amorphous Ge28Se24Te48 was studied in r2SCAN+rVV10 (remark: a learned potential made the glass; this method failed its lab check; its conductivities tend to be low), where its κ at 300 K in the Allen-Feldman model equals 0.130 W/m-K and its thermal diffusivity (300 K) equals 0.109 mm²/s.
amorphous Si0.64Mg0.36OxNy (N/(N+O) = 0.29) was studied in r2SCAN+rVV10 (remark: a learned potential made the glass; this method failed its lab check; its conductivities tend to be low), where its κ at 300 K in the Allen-Feldman model equals 1.13 W/m-K and its thermal diffusivity (300 K) equals 0.521 mm²/s.
amorphous Al0.38Hf0.36La0.26O1.68 was studied in r2SCAN+rVV10 (remark: a learned potential made the glass; this method failed its lab check; its conductivities tend to be low), where its κ at 300 K in the Allen-Feldman model equals 0.759 W/m-K and its thermal diffusivity (300 K) equals 0.327 mm²/s.
Within r2SCAN+rVV10, amorphous Pb0.36Zr0.34Al0.3O1.49 (remark: a learned potential made the glass; this method failed its lab check; its conductivities tend to be low) is found to have a κ at 300 K in the Allen-Feldman model of 0.643 W/m-K and a thermal diffusivity (300 K) of 0.303 mm²/s.
Within r2SCAN+rVV10, amorphous Ta0.78Hf0.17Si0.05O2.39 (remark: a learned potential made the glass; this method failed its lab check; its conductivities tend to be low) is found to have a κ at 300 K in the Allen-Feldman model of 0.693 W/m-K and a thermal diffusivity (300 K) of 0.302 mm²/s.
Within r2SCAN+rVV10, amorphous Sb43Ge26Te31 (remark: a learned potential made the glass; this method failed its lab check; its conductivities tend to be low) is found to have a κ at 300 K in the Allen-Feldman model of 0.165 W/m-K and a thermal diffusivity (300 K) of 0.130 mm²/s.
amorphous Ge26Si23Te51 was studied in r2SCAN+rVV10 (remark: a learned potential made the glass; this method failed its lab check; its conductivities tend to be low), where its κ at 300 K in the Allen-Feldman model equals 0.138 W/m-K and its thermal diffusivity (300 K) equals 0.113 mm²/s.
Within r2SCAN+rVV10, amorphous Zr0.9La0.1OxNy (N/(N+O) = 0.39) (remark: a learned potential made the glass; this method failed its lab check; its conductivities tend to be low) is found to have a κ at 300 K in the Allen-Feldman model of 0.932 W/m-K and a thermal diffusivity (300 K) of 0.400 mm²/s.
amorphous Si0.71Ge0.15Al0.14O1.93 was studied in r2SCAN+rVV10 (remark: a learned potential made the glass; this method failed its lab check; its conductivities tend to be low), where its κ at 300 K in the Allen-Feldman model equals 0.813 W/m-K and its thermal diffusivity (300 K) equals 0.474 mm²/s.
amorphous H40Si37B18C5 at 2.195 g/cm³ was studied in r2SCAN+rVV10 (remark: a learned potential made the glass; the alloy has partly unmixed; this method failed its lab check; its conductivities tend to be low), where its κ at 300 K in the Allen-Feldman model equals 0.615 W/m-K and its thermal diffusivity (300 K) equals 0.291 mm²/s.
amorphous B55Ca45 oxide was studied in r2SCAN+rVV10 (remark: a learned potential made the glass; this method failed its lab check; its conductivities tend to be low), where its κ at 300 K in the Allen-Feldman model equals 0.735 W/m-K and its thermal diffusivity (300 K) equals 0.340 mm²/s.
amorphous In0.5Mg0.3W0.2O1.65 was studied in r2SCAN+rVV10 (remark: a learned potential made the glass; this method failed its lab check; its conductivities tend to be low), where its κ at 300 K in the Allen-Feldman model equals 0.697 W/m-K and its thermal diffusivity (300 K) equals 0.288 mm²/s.